First-principles data

FeCo4Pt (P6/mmm) by GGA-PBEsol => formation energy 0.0 eV per atom
AgIn₂LiSe₄ (I4̄) by r²SCAN => formation energy -0.8 eV per atom
MgPb₂S₅Sn₂ (R3m) by BEEF-vdW (remark: doubtful: it includes the strain energy of another functional's geometry) => formation energy -0.7 eV per atom
GePdSe₄ (P2/m) by rev-vdW-DF2 => formation energy -0.2 eV per atom
Ga4Al4Sb5As3 (P3m1) by optPBE-vdW => formation energy -0.3 eV per atom
GaMn₂S₄ (Fd3̄m) by HSE (remark: not the ground state) => formation energy -0.9 eV per atom
Br₂Cl₄Rb₂S (I4/mmm) by PET-OMat-S+D3(BJ) (machine-learned potential) => formation energy -1.3 eV per atom
Au2Sn3Pb (Pn-3m) by HSE => formation energy 0.0 eV per atom